Computed values

LDA+SOC gives dilithium selenide [Fm$\bar{3}$m, cubic] (on the lattice of Li2S) a mean electron effective mass of 0.34 electron masses.
LDA gives AlBP2 [P-4m2] (on the lattice of GaBP2) (remark: doubtful) a mean electron effective mass of 0.40 electron masses.
LDA predicts that zinc-blende SiGe [F-43m] has a mean electron effective mass of 0.26 electron masses.
LDA gives CsBiSe2 [R-3m] (on the lattice of TlBiSe2) a mean electron effective mass of 0.15 electron masses.
GLLB-SC predicts that GaBPSb [P3m1] (+2% biaxial strain in the (0001) plane) has a mean electron effective mass of 0.26 electron masses.
WC gives Al2PSb [P-4m2] (+0.75% uniaxial strain along [001]) (remark: doubtful) a mean electron effective mass of 0.26 electron masses.
r²SCAN gives AlGa$_{2}$P$_{2}$Sb [I$\bar{4}$m2, tetragonal] (on the lattice of Ga2AlP2As) a mean electron effective mass of 0.19 electron masses.
GGA-PBEsol gives AlGaN$_{2}$ [R3m, rhombohedral] (at 1.5 GPa) a mean electron effective mass of 0.23 electron masses.
PBE+D3(BJ) gives AlBAs2 [P-4m2] (+2% biaxial strain in the (001) plane) (remark: doubtful) a mean electron effective mass of 0.21 electron masses.
GGA-PBE predicts that ZnO [F-43m] (+1% biaxial strain in the (001) plane) has a mean electron effective mass of 0.13 electron masses. Experiment gives unstrained ZnO (P63mc) an electron mass of 0.27 m_e (mean value).
PBE+D3(BJ) predicts that K$_{3}$CsF$_{4}$ [Pm$\bar{3}$m, cubic] has a mean electron effective mass of 0.53 electron masses.
mBJ predicts that rock-salt NaF [Fm-3m] (at 3 GPa) has a mean electron effective mass of 0.70 electron masses.
LDA gives AlScN$_{2}$ [R$\bar{3}$m, rhombohedral] (+0.8% biaxial strain in the (0001) plane) a mean electron effective mass of 0.36 electron masses.
r²SCAN+rVV10 gives chalcopyrite silver gallium ditelluride a mean electron effective mass of 0.07 electron masses.
PW91 predicts that dipotassium telluride [Fm$\bar{3}$m, cubic] has a mean electron effective mass of 0.30 electron masses.
PBE+D3 gives cubic aluminium arsenide (+1.6% biaxial strain in the (111) plane) a mean electron effective mass of 0.33 electron masses. Experimentally, unstrained AlAs (F-43m) has an electron mass of 0.71 m_e (low temperature).